1. Ba4SiAs4 [P-43n, #218]: r2SCAN+rVV10 shear modulus of elasticity 22 GPa, Young's modulus E 57 GPa
2. Ca3MgTe4 [Pm-3m]: r2SCAN+rVV10 density 4.43 g/cm³, E_coh 3.95 eV atom⁻¹
3. Au2Ag5 [C2/c, #15]: r²SCAN magnetic moment 0.00 μB per atom
4. SnCuAg2S4 [I-42m, #121], (102) slab: r2SCAN+rVV10 surface energy per unit area 0.60 J/m²
5. Zn2AlO2N [Pca21]: r²SCAN atomic volume 11.3 Å3/atom
6. Y4Mg3Co2 [P2/m], (20-1) surface: r2SCAN+rVV10 surface energy per unit area 1.06 J/m²
7. MgSeO4 [Cmcm, #63]: derived from HSE06, and from the study of self-trapping (r2SCAN+rVV10, with the carrier's self-interaction removed), with any spin-orbit correction calculated band gap (including any spin-orbit correction) minus the self-trapped hole level depth 3.28 eV
8. Mg2Si [Pnma], (100) surface: r²SCAN (remark: on (100), N next to Mg, H to Mg and Si) r2SCAN activation energy for dissociation of adsorbed NH3 1.09 eV, E_a(NH3(g) dissociative adsorption, r2SCAN) 0.16 eV, r2SCAN dissociative adsorption energy of NH3 (adjacent fragments) -1.06 eV, r2SCAN transition-state energy for NH3 dissociation 0.157 eV
9. AlReGe [I4mm, #107]: a search for surface states (r2SCAN+rVV10) (remark: may differ on a face or cut of like energy) calculated portion of the bandgap spanned by surface states 0.24 eV
10. Cd8Te7S [F-43m, #216]: r2SCAN+rVV10 density 5.69 g/cm³, formation energy with respect to competing phases 18 meV per atom, E_coh 2.48 eV atom⁻¹
11. TiTaSi [Fddd]: r²SCAN ΔE_f -0.68 eV atom⁻¹
12. Zn2Ge2As3P [C2, #5]: r²SCAN E_b (hydrogenic donor) 4.4 meV, donor Bohr radius 114.8 Å, total (electronic + ionic) dielectric constant ε_0 for screening of a point charge 14.2